Q: What does PBEsol give for a TiSi(010) slab (space group Cmmm, no. 65) (t_film = 8.2 Å)?
A: The density of states within about 0.2 eV of the Fermi level is 0.881 states/eV per atom.

Task: estimate the PBEsol result for Cu2Zn (space group I4/mmm, no. 139).
Answer: density of states within about 0.2 eV of the Fermi level 0.296 states/eV per atom